Simulation summary

1. K3LiZn2F8 (P-3m1): r2SCAN shifted to the HSE06 gap refractive index at 589 nm (across c) 1.41, refractive index at 589 nm (along c) 1.44
2. lithium erbium yttrium selenide (Li3Er2YSe6) (#12): r2SCAN shifted to the HSE06 gap refractive index at 589 nm (perpendicular to the ab plane) 2.52, refractive index at 589 nm (along a) 2.66, refractive index at 589 nm (along b) 2.66
3. C14H12CoN4O5 (#12): r2SCAN+rVV10 shifted to the HSE06 gap refractive index at 589 nm (at 22° from c) 1.58, refractive index at 589 nm (along b) 1.91, refractive index at 589 nm (at 29° from a) 2.33
4. GeLi2RaS4 (#121): r2SCAN shifted to the HSE06 gap refractive index at 589 nm (across c) 2.19, refractive index at 589 nm (along c) 2.18
5. thallium silver thorium selenide (TlAgThSe3) (#63): r2SCAN+rVV10 shifted to the HSE06 gap refractive index at 589 nm (along a) 3.21, refractive index at 589 nm (along b) 3.06, refractive index at 589 nm (along c) 3.11
6. titanium tin fluoride (TiSnF6) (#13): r2SCAN+rVV10 shifted to the HSE06 gap refractive index at 589 nm (at 12° from a) 1.70, refractive index at 589 nm (along b) 1.71, refractive index at 589 nm (at 32° from c) 1.75
7. K2Fe(CO3)2 (C2/m): r2SCAN+U shifted to the HSE06 gap refractive index at 589 nm (perpendicular to the ab plane) 1.56, refractive index at 589 nm (along a) 1.75, refractive index at 589 nm (along b) 1.75
8. ClF2Li6N (#12): r2SCAN shifted to the HSE06 gap refractive index at 589 nm (perpendicular to the ab plane) 1.68, refractive index at 589 nm (along b) 1.78, refractive index at 589 nm (along a) 1.79
9. LiTlNpSe3 (Cmcm): r2SCAN+rVV10 shifted to the HSE06 gap refractive index at 589 nm (along a) 3.19, refractive index at 589 nm (along b) 2.86, refractive index at 589 nm (along c) 2.96
10. O2Rb6Se (#12): r2SCAN+rVV10 shifted to the HSE06 gap refractive index at 589 nm (along b) 1.89, refractive index at 589 nm (at 41° from a) 1.93, refractive index at 589 nm (at 10° from c) 2.02
11. potassium zirconium oxide (K4ZrO4) (#2): r2SCAN shifted to the HSE06 gap refractive index at 589 nm (at 22° from b) 1.67, refractive index at 589 nm (at 37° from c) 1.68, refractive index at 589 nm (at 30° from a) 1.69
12. O8ScSe2V (#14): r2SCAN shifted to the HSE06 gap refractive index at 589 nm (at 22° from c) 1.91, refractive index at 589 nm (along b) 2.00, refractive index at 589 nm (at 20° from a) 2.02
13. sodium lead lanthanum selenide (NaPb2LaSe4) (#10): r2SCAN+rVV10 shifted to the HSE06 gap refractive index at 589 nm (at 38° from a) 3.22, refractive index at 589 nm (along b) 3.29, refractive index at 589 nm (at 19° from c) 3.38
14. rutile HfO2 (P42/mnm): r2SCAN shifted to the HSE06 gap refractive index at 589 nm (across c) 2.01, refractive index at 589 nm (along c) 2.12; vs measured: HfO2 (phase not stated): refractive index = 2.122 (at 589 nm), refractive index = 2.08 (at 600 nm, 298 K)
15. cesium gold hydride (CsAuH4) (#15): r2SCAN shifted to the HSE06 gap refractive index at 589 nm (at 7° from c) 1.70, refractive index at 589 nm (along b) 1.77, refractive index at 589 nm (nearly perpendicular to the bc plane) 1.82
16. CsPaN2 (R-3m): r2SCAN shifted to the HSE06 gap+SOC refractive index at 589 nm (across c) 2.70, refractive index at 589 nm (along c) 2.42